C$_{14}$H$_{14}$N$_{4}$O$_{4}$ (space group P$\bar{1}$, #2), at 4 GPa by PET-MAD-S 1.6+D3(BJ) (machine-learned potential) (remark: without LO-TO splitting) => highest zone-center phonon frequency 3261 cm-1
AuNbN$_{2}$ (space group R$\bar{3}$m, #166) by DFT-PBEsol (remark: without LO-TO splitting) => highest zone-center phonon frequency 739 cm-1
zirconium disulfide, 2D form, on the lattice of SnS2 by DFT-r2SCAN (remark: without LO-TO splitting) => highest zone-center phonon frequency 355 cm-1
CrAg3 (space group Pm-3m) by DFT-PBEsol (remark: without LO-TO splitting) => highest zone-center phonon frequency 197 cm-1
Ta2TiMo9 (space group Immm) by SevenNet-l3i5 (machine-learned potential) (remark: without LO-TO splitting) => highest zone-center phonon frequency 220 cm-1
cadmium orthogermanate (space group I4/mmm, #139) by vdW-DF-C09 (remark: without LO-TO splitting) => highest zone-center phonon frequency 739 cm-1
LaSH (space group P-6m2) by PET-OMAD-S (machine-learned potential) (remark: without LO-TO splitting) => highest zone-center phonon frequency 940 cm-1
Ni3Cu2Al (space group C2/m) by PET-OMat-S (machine-learned potential) (remark: without LO-TO splitting) => highest zone-center phonon frequency 324 cm-1
Ba2Ca4TiO8 (space group I4/mmm) by MACE-MPA-0 (machine-learned potential) (remark: without LO-TO splitting) => highest zone-center phonon frequency 559 cm-1
In2GaN3 (space group P-4m2) by DFT-PBEsol (remark: without LO-TO splitting) => highest zone-center phonon frequency 611 cm-1
anti-CdCl2-type cesium oxide (space group R$\bar{3}$m, #166) by DFT-PBEsol (remark: without LO-TO splitting) => highest zone-center phonon frequency 287 cm-1
MoPt$_{4}$ (space group I4/mmm, #139) by EAM (force field) (remark: without LO-TO splitting) => highest zone-center phonon frequency 179 cm-1